formula, space group, observed, method, remark, result
monoclinic CsCu3TiSe4, P2_1/m, -, r2SCAN+rVV10, -, energy above the convex hull 0.0 meV per atom; cohesive energy of the solid 4.08 eV per atom; D_calc 5.29 g cm⁻³
Ra4LuIr3O12, R-3m, -, r2SCAN, -, shortest Ir–O distance 1.97 Å; shortest Lu–O distance 2.19 Å; shortest Ra–O distance 2.94 Å
Eu6ReO12, R-3, -, r2SCAN, -, Fermi-level DOS projected onto Eu 5d orbitals (per eV per Eu atom) 0.038; Fermi-level DOS projected onto Eu 4f orbitals (per eV per Eu atom) 1.78; Fermi-level DOS projected onto Re 5d orbitals (per eV per Re atom) 0.061; Fermi-level DOS projected onto O 2p orbitals (per eV per O atom) 0.066
triclinic Bi7ScTi6O24, P1, -, r2SCAN shifted to the HSE06 gap + SOC, -, static refractive index n(0) 2.38; optical permittivity ε_opt 5.68; optical constant n at 589 nm 2.48; optical anisotropy Δn in the long-wavelength limit 0.050; birefringence (λ = 589 nm) 0.059; Abbe number 20
monoclinic C10H16N4O5, C2/c, -, r2SCAN+rVV10, -, average volume of carbon atoms by Bader partitioning 8.8 Å3; average volume of hydrogen atoms by Bader partitioning 4.4 Å3; average volume of oxygen atoms by Bader partitioning 17.5 Å3; average volume of nitrogen atoms by Bader partitioning 14.5 Å3
triclinic AgCu2MgO2(SeO4)2, P1, -, r2SCAN, -, modulus of rigidity (G) 20.2 GPa; E-modulus 53.7 GPa; Poisson's ratio ν 0.33; D_calc 4.49 g cm⁻³; K 43.2 GPa; A^U 2.4
rutile VO2, P4_2/mnm, -, r2SCAN+U, -, μ_0M_s 0.39 T
tetragonal Hf2MoRu5B2, P4/mbm, -, r2SCAN, -, reflectance at 450 nm 56 %; reflectance at 550 nm 58 %; reflectance at 633 nm 59 %; reflectance at 650 nm 59 %
Ta2Ni4Zn3, P-3m1, -, r2SCAN, -, enthalpy of formation -0.19 eV per atom
triclinic RbKSiOSeS, P-1, -, r2SCAN+rVV10, -, 2p-projected electron count per O site in the occupied bands 5.1; occupied O 2p band center relative to the valence band maximum -4.50 eV; 4p-projected electron count per Se site in the occupied bands 4.9; occupied Se 4p band center relative to the valence band maximum -1.07 eV; 3p-projected electron count per S site in the occupied bands 5.0; occupied S 3p band center relative to the valence band maximum -1.44 eV
triclinic LaCuW2O8, P-1, -, r2SCAN, -, modulus of rigidity (G) 36.4 GPa; E-modulus 95.6 GPa; Poisson's ratio ν 0.31; D_calc 6.93 g cm⁻³; K 75.8 GPa; A^U 2.0
RbK3(TeO3)2, P-3, -, r2SCAN, -, shortest Te–O distance 1.86 Å; shortest K–O distance 2.73 Å; shortest Rb–O distance 2.95 Å
Pd2AuGa, P4/mmm, -, r2SCAN, -, N(EF) 0.13 per eV per atom
tetragonal K2YbI4, I4/mmm, -, r2SCAN + SOC, -, valence-band spin-splitting energy 0.00 meV; valence-band spin-splitting strength αv 0.00 eV Å; conduction-band spin splitting Δc 0.00 meV; spin-splitting parameter α of the conduction band 0.00 eV Å
PbVO2(SeO3)F, Pbca, PbVO2(SeO3)F (orthorhombic): band gap = 2.69 eV, r2SCAN, -, calculated min. direct gap 3.01 eV; calculated E_gap with SO coupling 2.98 eV
B2 FeRh, -, -, r2SCAN, -, N(EF) 0.86 per eV per atom
monoclinic Na3Mg2UTe6, C2/m, -, r2SCAN+rVV10 shifted to the HSE06 gap, -, calculated energy difference ΔE (absorption onset minus band gap) 0.14 eV; energy at which direct absorption first reaches 10 per micrometre 1.66 eV; direct contribution to the absorption coefficient at 589 nm 18 per μm; photovoltaic efficiency limit of a 0.5 μm film from direct optical transitions 29.5 %
MgGa2Se4, R-3m, -, r2SCAN+rVV10, -, electron density-of-states effective mass 0.15 m_0; effective density of states for electrons at T = 300 K 1.4e+18 cm^-3; gap to the next-higher conduction band 0.71 eV; hole mass 2.2 m_0; hole density-of-states effective mass 5.8 m_0; 300 K effective density of valence-band states NV 3.5e+20 cm^-3
Sr3Sn2As4, P21/c, -, r2SCAN+rVV10, -, shortest Sn–As distance 2.57 Å; shortest Sr–As distance 3.12 Å
monoclinic ScAu3Al, C2/m, -, r2SCAN, -, "plasma frequency 4.44 eV; RMS Fermi velocity 7.57 ×10⁵ m/s; bulk resistivity × electron mean free path 20.1 ×10⁻¹⁶ Ω m²; ħω_p,min 2.77 eV; highest plasma frequency ωp in any direction 5.69 eV; ρ0λ along the best axis 13.7 ×10⁻¹⁶ Ω m²"
trigonal CsKCeF6, P-31c, -, r2SCAN + SOC, -, valence-band spin-splitting energy 0.00 meV; valence-band spin-splitting strength αv 0.00 eV Å; conduction-band spin splitting Δc 0.00 meV; spin-splitting parameter α of the conduction band 0.00 eV Å
orthorhombic Na2PuCdSb2, Pmc2_1, -, r2SCAN+rVV10, -, (ρλ)_max (worst transport axis) 146 ×10⁻¹⁶ Ω m²; transport spin polarization Pt 21 %
monoclinic C12H10Mn2N4O10, P2_1/c, -, r2SCAN+rVV10 shifted to the HSE06 gap, -, "refractive index nearly perpendicular to (100) at a wavelength of 589 nm 1.55; refractive index (589 nm, 3° from c) 1.81; RI at 589 nm (along b) 1.83"
tetragonal Zr4RhAg, P4/mmm, -, r2SCAN, "metallic, and in good metals electrons carry most of the heat", "bulk-to-shear modulus ratio 2.59; longitudinal speed of sound 4.86 km s⁻¹; sound velocity vT (shear mode) 2.45 km s⁻¹; Debye velocity 2.75 km s⁻¹; θD 300 K; κph,min 0.73 W m⁻¹ K⁻¹"